compound  system  method  remark  C_Q (e²qQ/h) of ¹⁷O [MHz]
low-density non-crystalline InGaZnO4 (mass density 5.24 g/cm³)  O atom (bonded to 2 In, 1 Ga and 1 Zn at 1.89 to 2.21 Å), defect-free, melt-quenched sample 1  LAK on r2SCAN geometries  such values missed their lab check; a learned potential made the glass  2.10